Simulation summary

Within LDA, a 2D slab of Si1 Te1 in C2, #5 (2 ML) is found to have a computed min. direct gap of 0.491 eV.
A 2D slab of ordered PtS0.75Se1.25 in Cm, #8 (2 ML) was studied in HSE06+D3, where its computed band gap E_g equals 1.21 eV.
Bi1 Cs1 S1 Te1(11-20) in R3m, #160 (film 6.5 angstroms in thickness) was studied in HSE06, where its mean NN distance equals 2.834 Å, its film thickness (nucleus to nucleus) equals 6.737 Å and its shortest interatomic distance d_min equals 2.415 Å.
Within HSE06, N5 Sc4 Ti1(1 1 0) in I4/mmm, #139 (film 4.4 angstroms in thickness) is found to have a computed band gap E_g of 0.00 eV.
Substitutional In on the Hg site (next to 2 Se and 2 Te) in Cd2 Hg4 Se3 Te3 in Cm, #8 (1-in-12 replacement) was studied in r2SCAN, where its length of lattice vector a equals 7.800 Å, its lattice parameter b equals 13.55 Å, its length of lattice vector c equals 7.826 Å, its mean distance between the dopant and its 4 nearest neighbours equals 2.741 Å and its volumetric strain based on volume per atom equals 0.607 %.
Within r2SCAN, V3 W1(1 1 0) in Fm-3m, #225 (film 6.4 angstroms in thickness) is found to have an average DOS within approximately ±0.2 eV of the Fermi level of 1.347 states/eV per atom.
Within HSE06, the (0001) surface of GaSb in R-3m (14.2 Å film) is found to have an average DOS within approximately ±0.2 eV of the Fermi level of 0.493 states/eV per atom.
Substitutional Ga on the Si site in Fe1 Ru1 Si2 Y2 in P-4m2, #115 (1-in-8 replacement) was studied in r2SCAN, where its average DOS within approximately ±0.4 eV of the Fermi level equals 0.700 states/eV per atom.
Within WC, I2 Pb3 S2(0 0 1) in C2/m, #12 (film 16.2 angstroms in thickness) is found to have an electron affinity χ of 4.00 eV.
Within LDA, rock-salt InAs(1 1 0) in Fm-3m, #225 (film 12.0 angstroms in thickness) is found to have a computed band gap E_g of 0.00 eV. Experimentally, bulk InAs (F-43m) has a band gap of 0.36 eV (300 K).
Within vdW-DF3-opt2, the (010) surface of NbP2 in C2/m (6.5 Å film) (remark: doubtful) is found to have a vacuum work function of 4.84 eV.
Mg1 O8 Ti4(0 0 1) in F-43m, #216 (film 12.6 angstroms in thickness) was studied in r2SCAN (remark: doubtful: the k-mesh, or the interpolation on it, may be too coarse), where its vacuum work function equals 3.22 eV.
As1 Ga1 In1 N1 in Pmc21, #26 was studied in PBEsol, where its compression modulus equals 96 GPa.
Within HISS, Co3 Ni2 Si5(1 1 0) in P4/mmm, #123 (film 5.9 angstroms in thickness) is found to have an average DOS within approximately ±0.2 eV of the Fermi level of 0.222 states/eV per atom.
Cr1 F5 S1 Zn1 in P1, #1 was studied in PBEsol+DMFT, where its highest long-lived on-site d-electron moment in the paramagnetic (PM) phase equals 2.933 μ_B and its max. d-shell μ_inst equals 3.015 μ_B.
A neutral Ta self-interstitial in ordered LaTa0.5Nb0.5O4 in C2, #5 (simulation box of 24 atoms) was studied in HSE06, where its computed largest energy gap near the Fermi level equals 3.193 eV, its computed energy separation between the highest filled and lowest empty states equals 0.945 eV, its total magnetization of the cell equals 1 μ_B and its largest atomic spin magnetic moment equals 0.336 μ_B.
A neutral Sc vacancy (5-fold site) in Pd2 Sc3 in R-3, #148 (30-atom supercell, Sc-rich conditions) was studied in r2SCAN, where its E_form equals 2.41 eV.
A neutral Rh interstitial in Zr2TiRh3 in Immm (36-atom cell) was studied in r2SCAN, where its maximum change in position of a host atom equals 0.520 Å.
Within N12, Br1 Cl1 I1 Ti1 in P21/m, #11 (remark: doubtful: the cell's symmetry or starting geometry may have kept it from a lower structure) is found to have an average DOS within approximately ±0.4 eV of the Fermi level of 1.139 states/eV per atom, a DOS spin polarization near E_F of 15.11 % and a largest atomic spin magnetic moment of 0.130 μ_B.
Within LDA, Na2TaNbO6 in R3 is found to have a volume per atom of 11.5 A^3/atom.
Within SG4, ordered Sr0.5Ca0.5PdO3 in Amm2, #38 is found to have an effective mass of electrons of 1.08 mₑ.
Within HSE06, Br3 Pb1 Tl1(1 0 0) in Cmcm, #63 (film 8.7 angstroms in thickness) is found to have a computed band gap E_g of 3.68 eV.
ZrW4Mo5 in P4/mmm was studied in HISS, where its computed band gap E_g equals 0.00 eV.
Within r2SCAN, Fe1 Ru2 V5(1 0 0) in I4/mmm, #139 (film 4.1 angstroms in thickness) is found to have an average DOS within approximately ±0.2 eV of the Fermi level of 1.118 states/eV per atom.
A 2D slab of ordered GaSe0.5S0.5 in R3m, #160 (2 ML) was studied in r²SCAN+D3(BJ) (remark: doubtful), where its electron affinity χ equals 3.95 eV.
Within PET-OMAD-S (machine-learned potential), Nb1 Pd8 in I4/mmm, #139 is found to have an E_form of -0.31 eV atom⁻¹.
Within r²SCAN+D3(BJ), a neutral Tl-on-S antisite in chalcopyrite CuTlS2 in I-42d, #122 (32 atoms per supercell, pure elements as reference) is found to have an E_form of 1.09 eV.
Substitutional Pd on the Rh site in Rh3 Ti1 in Pm-3m, #221 (1-in-24 replacement) was studied in r²SCAN+SOC, where its ΔE_sub equals 0.09 eV.
Within r2SCAN, substitutional Cd on the Pd site (10-fold site) in Pd1 Sc1 Sn1 in P-62c, #190 (1-in-12 replacement) is found to have a mean distance between the dopant and its 10 nearest neighbours of 2.998 Å and a volumetric strain based on volume per atom of 1.291 %.
Hf8Al3GaN4 in R-3m was studied in r2SCAN, where its density equals 10.93 g/cm3, its mean NN distance equals 2.404 Å, its length of lattice vector a equals 6.344 Å, its length of lattice vector c equals 21.38 Å, its Ga–neighbour distance averaged over the 12 closest atoms equals 3.050 Å and its Al–neighbour distance averaged over the 12 closest atoms equals 3.053 Å.
Ba1 Cu2 P2(1 0 0) in P4/nmm, #129 (film 8.5 angstroms in thickness) was studied in r²SCAN+D3(BJ), where its specific surface energy equals 1.01 J/m^2.
Within SOGGA, Ni substituting for Nb in A15 Nb3Ge in Pm-3n (1 in 24) is found to have an average DOS within approximately ±0.4 eV of the Fermi level of 0.902 states/eV per atom.